First-principles data

AsHRb2Sn in No. 11 was studied in TPSS, where its calculated minimum direct band gap equals 0.629 eV.